Computed values

AM05 predicts that As2 Ba1 Pt1 (Cmcm) (remark: doubtful: it includes the strain energy of another functional's geometry) has a formation energy of -0.87 eV per atom.
DFT (r2SCAN) gives a free-standing 2D crystal of Ag1 F1 a formation energy of -1.04 eV per atom.